Computed values

Q: What does r²SCAN give for Cl trapped at a vacancy of C in Ta2C (P-3m1) (Cl next to 6 Ta)?
A: The shortest Cl-Ta distance is 2.36 Å and the distance of Cl from the nearest ideal C site (a vacated one) is 0.00 Å.